Simulation summary

Formula  Symmetry  System  Functional  Remark  Result
(110) 180° domain wall in orthorhombic Pca21 ZrO₂  -  with the tetragonal pattern kept and the polar layers shifted by half a cell  DFT (r2SCAN)  not checked against measurements  domain wall formation energy per unit area 306 mJ/m²; Em of the whole wall for one step, with O retained in its cation tetrahedron 13.0 mJ/m²; change of P across the DW, with O remaining inside its cation tetrahedron 103.1 μC cm⁻²
a-InGaZnO₄ at a low density of 5.24 g/cm³  -  O atom (bonded to 2 Ga and 1 Zn at 1.81 to 1.92 Å), defect-free, quenched sample 5  r²SCAN with semicore states  such values missed their lab check; a learned potential made the glass  ¹⁷O quadrupole coupling C_Q (eQV_zz/h) 5.62 MHz
one Li atom on an ideal, vacancy-free InSe ML membrane (freestanding)  -  -  HSE06+rVV10 on r²SCAN+rVV10 geometries  the same calculation in r2SCAN+rVV10 missed its lab check; may not be converged  depth of the deepest binding site below the free-atom energy (positive if bound) 1.53 eV; ETS − E_free atom for penetration through the sheet -0.43 eV
Heusler Rh2CuSn  Fm-3m  -  DFT-PBEsol  not checked against measurements  ρ₀λ product (constant mean free path approximation) 13.5 ×10⁻¹⁶ Ω m²
A-type La₂O₃  -  La-site Mn, net spin 1 μB at charge +3 and 2 μB at charge +2  hybrid DFT (HSE06)  the spin is unsure; may be a broken-symmetry spin state; from an extrapolated curve; such values missed their lab check  reorganization energy in charge state +3, from the optimized geometry of charge state +2 0.99 eV; Huang–Rhys factor on the q = +3 potential energy surface, starting from the q = +2 structure 36
tetragonal (P4mm) BaTiO₃(001) sandwiched between short-circuited Fe(001) electrodes  -  17 cation planes thick, ending in TiO2, bcc Fe strained to fit the film, abrupt single-domain model  r²SCAN+rVV10  not checked against measurements  perpendicular strain ε⊥ at the centre of the film, measured from bulk with the same in-plane lattice -0.4 %; bulk ⟨Δz⟩ (mean out-of-plane polar cation–anion offset) 0.14 Å
SiO2 on Si(001) (model 2)  -  Si dangling bond (backed by three Si, a centre of the Pb family) near the interface, 1.3 Å into the Si from interface 2  hybrid DFT (HSE06)  one site in one model  spin-only total magnetic moment of the supercell, charge state -1 0.00 Bohr magnetons; Si–Si bond length, the shortest bond of the Si atom, in charge state -1 2.279 Å; net atomic charge on the Si atom from IAO population analysis, charge state -1 -0.39 e
atomic Cl adsorbed on Mo(321) precovered with 7.2 Cl per nm²  -  1.11 nm² cell  rev-vdW-DF2  this method missed its lab check on clean surfaces  chemisorption or physisorption energy (negative if bound) -3.95 eV; adsorption energy penalty vs. the clean surface (positive = weaker binding) 0.75 eV
lutetium-doped wurtzite GaN (8.33% of cation sites)  -  stress-free, one quasi-random Ga44Lu4N48 cell, uniform polarization reversal through the layered hexagonal structure  HSE06 on r²SCAN+rVV10 geometries  not checked against measurements  activation barrier for ferroelectric switching 418.7 meV per formula unit
Mo₃Al  Pm3̄n  neutral vacancy on the Mo sublattice, removed Mo referred to the pure element  r²SCAN+rVV10 on rescaled r²SCAN geometries  not checked against measurements  defect formation energy 3.47 eV
Al(N(CH3)2) adsorbed on Al-terminated θ-CuAl2(001) precovered with 13.7 O per nm²  -  1.46 nm² cell  r²SCAN+rVV10//rev-vdW-DF2  the same calculation in rev-vdW-DF2 missed its lab check on clean surfaces; the surface itself rearranges; the layer rearranges into a lower form than its reference; may include a further rebuilding of the surface  ΔE_form (ref. Al(s), CH₄(g), NH₃(g), H₂(g)) 0.23 eV; adsorption energy penalty vs. the clean surface (positive = weaker binding) -1.01 eV
(CH3)2AlCl adsorbed on unterminated Al(111)  -  coverage 0.91 per nm², intact  r²SCAN+rVV10  this method missed its lab check; counts from the monomer, though the vapour can be largely dimers  E_slab+ads − E_slab − E_ads,free -0.91 eV
aniline adsorbed on α-cristobalite SiO2(101) with 4.9 F per nm²  -  coverage 0.61 per nm², intact  r²SCAN+rVV10  -  Bader net charge on the adsorbed molecule or its fragments 0.04 e; adsorption-induced vacuum level shift -0.16 eV
amorphous In-Ga-Zn oxide (In:Ga:Zn = 2:1:1)  -  O atom (bonded to 2 In and 2 Ga at 1.85 to 2.43 Å), defect-free, quenched sample 7  LAK on r²SCAN geometries  such values missed their lab check; a learned potential made the glass  ¹⁷O quadrupole coupling C_Q (eQV_zz/h) -3.19 MHz
gaseous ReCl3  -  name: rhenium trichloride  r²SCAN-D4//ωB97X-D3(BJ)  -  ΔE(quintet → triplet) excluding zero-point energy 0.18 eV
amorphous In-Ga-Zn oxide (In:Ga:Zn = 3:2:1)  -  In atom (neighbours O at 2.02, 2.06, 2.15 and 2.17 Å; H at 2.40 Å; nearest metal In at 3.20 Å; 2.4 Å from the defect) at an O vacancy holding one H (charge 0; as H on metal; the missing O was bonded to 2 In, 1 Ga and 1 Zn; nearest metals Ga at 1.9 Å, In at 2.4 Å, Zn at 2.5 Å, In at 2.6 Å and In at 3.6 Å)  DFT (r2SCAN)  not checked against measurements; a learned potential made the glass; it may ionize in a larger cell; this method's Ga and In couplings were 30 to 70% too small in two measured radicals; the isotropic part lacks core polarization; this form is never the stable one in HSE06  isotropic hyperfine parameter a for In-115 61.6 MHz; ¹¹⁵In hyperfine coupling tensor principal component (smallest in magnitude) 54.4 MHz; A_mid(¹¹⁵In) (hyperfine principal value of intermediate magnitude) 55.7 MHz; ¹¹⁵In hyperfine interaction along the principal axis of strongest coupling 74.7 MHz